| compound | space group | case | theory | remark | result |
|---|---|---|---|---|---|
| cubic Y2O3 | Ia-3 | zirconium substituting for yttrium next to zirconium substituting for yttrium, charge 0, on the Y site with 6 O at 2.25 to 2.33 Å, atom: Zr with 6 O at 2.11 to 2.43 Å, part of the defect | r2SCAN | - | QTAIM atomic charge of Zr in the ground state 2.25 e |
| hydroxylated hexagonal La2O3(0001), with 10.0 OH per nm² | - | Zr atom (in C7H11NZr; bonded to N and 5 C, and to 3 O of the surface) of the adsorbed product of the step O-H* + O-Zr(C5H5)(NMe2)2* → (O)2Zr(C5H5)(NMe2)* + HNMe2 (earlier: ZrCp(NMe2)3 binds at O-H and loses NMe2 as HNMe2), coverage 0.83 per nm² | r2SCAN on r2SCAN+rVV10 geometries | one of several forms of this termination; the surface is metastable, as it has a lower form; the product may have lower forms; a little less sure, as it converged slowly | final-state Bader charge of Zr, including the core-hole charge 2.40 e; Bader electron gain ΔN of the adsorbate in response to core ionization (overestimates the transferred charge) 0.55 |
| Al2Au | Fm-3m | zirconium substituting for aluminum | r2SCAN | - | q_Bader(Zr) 1.68 e; local magnetic moment on Zr 0 μB; relaxation volume 10.4 Å^3; closest Zr-Au contact 2.69 Å; closest Zr-Al contact 3.06 Å |
| monoclinic ZrO2 | P21/c | germanium substituting for zirconium next to gallium substituting for zirconium, q = -3 | r2SCAN | - | atoms-in-molecules (AIM) charge of one zirconium atom 4.0 Å from the defect's center 2.65 e; atoms-in-molecules (AIM) charge of one oxygen atom 4.4 Å from the defect's center -1.32 e |
| TiSi | Pnma | Zr on Si's site | r2SCAN | - | q_Bader(Zr) 0.48 e; local magnetic moment on Zr 0.18 μB; relaxation volume 12.3 Å^3; closest Zr-Ti contact 2.56 Å; closest Zr-Si contact 2.65 Å |
| Ge(100)-p(2×2) (clean, buckled dimers) | - | Zr atom (bonded to 3 N and 5 C) of intact adsorbed ZrCp(NMe2)3, at a coverage of 0.78/nm² | r2SCAN on r2SCAN+rVV10 geometries | less sure, as electrons probably drifted into a level that the hole pulls down | final-state Bader charge of Zr, including the core-hole charge 2.00 e; Bader electron gain ΔN of the adsorbate in response to core ionization (overestimates the transferred charge) 0.50 |
| adsorbate-free Ir(111) | - | Zr atom (bonded to 4 N, and to 2 Ir of the surface) of intact adsorbed Zr(NEtMe)4, at a coverage of 0.63/nm² | r2SCAN on r2SCAN+rVV10 geometries | - | atoms-in-molecules (AIM) charge on Zr in the ground state 2.27 e; final-state Bader charge of Zr, including the core-hole charge 2.06 e; Bader electron gain ΔN of the adsorbate in response to core ionization (overestimates the transferred charge) 0.87 |
| bare amorphous Al2O3 | - | Zr atom (in Cl3Zr; bonded to 3 Cl, and to 2 O of the surface) of reacted ZrCl4 (split into Cl3Zr (on Al and O) and Cl (on Al)), coverage 0.90 per nm² | r2SCAN on r2SCAN+rVV10 geometries | one small patch, and a learned potential made the glass; other products may be lower | atoms-in-molecules (AIM) charge on Zr in the ground state 2.45 e; final-state Bader charge of Zr, including the core-hole charge 2.41 e; Bader electron gain ΔN of the adsorbate in response to core ionization (overestimates the transferred charge) 0.40 |
| added Zr atom in a-TaB2 | - | relaxed from the largest voids, site-averaged | r2SCAN | a learned potential made the glass | Bader charge of Zr at its equilibrium site 1.51 e; volume of the Bader basin of Zr at its resting site 11.9 Å^3; magnetic moment on Zr at its relaxed site 0 μB; nearest-neighbor distance of Zr in the relaxed structure 2.31 Å |
| cubic Sc2O3 | - | zirconium substituting for scandium next to zirconium substituting for scandium, charge 0, on the Sc site with 6 O at 2.08 to 2.16 Å, atom: Zr with 6 O at 2.07 to 2.31 Å, part of the defect | r2SCAN | - | QTAIM atomic charge of Zr in the ground state 2.19 e |
| wurtzite AlN | P63mc | Ti on Al's site next to Zr on Al's site, charge -2, atom: Zr with 5 N at 2.09 to 2.62 Å and 1 Ti at 2.60 Å, part of the defect | r2SCAN | - | QTAIM atomic charge of Zr in the ground state 1.45 e |